Simulation summary

Formula, Symmetry, System, Theory, Remark, Result
ordered GaP0.375As0.625, "Cm, monoclinic", "neutral vacant Ga site (site 6 of 8), 32-atom host supercell", HSE06, -, computed largest Eg near the Fermi energy 1.367 eV; computed HOMO-LUMO gap 0.000 eV
SrZnOTe, Cmc21, -, PBEsol, -, frequency of the lowest Γ-point optical mode (negative values denote imaginary frequencies) 32.83 cm^-1
Ru4Rh, P-3m1, "(0001) surface, 21.3 Å film", PBEsol, -, γ_surf 2.33 J/m²
CuNi8Co4(100) surface, "C2/m, monoclinic", slab thickness = 11.6 Å, r2SCAN, -, work function 4.34 eV
AlPt5(10-10) surface, "P-62m, hexagonal", slab thickness = 8.3 Å, WC, doubtful: it includes the strain energy of another functional's geometry, γ_surf 2.40 J/m²
Ba2RuAlO6, Fm-3m, -, PBEsol, "not the ground state; doubtful: the moment doesn't fit the electron count, so bands are partly filled on this k-mesh", density of states within about 0.4 eV of the Fermi energy 0.269 states/eV per atom; electron spin polarization in an energy window around EF 30.17 %; maximum local spin moment 1.340 μ_B
FrAgSnCl4F2, C2, -, r2SCAN, -, formation energy per atom -1.74 eV atom⁻¹
ordered Sr0.5Ca0.5Mg4Ge3, "I4/mmm, tetragonal", -, r2SCAN, -, formation energy per atom -0.44 eV atom⁻¹